DFT results

compound; symmetry; functional; linear dichroism in C K-edge XAS [Mb]; BSE core-exciton binding energy of the first C K-edge peak [eV]
CCl2F2; Fdd2; BSE on r²SCAN; 21.00; 5.3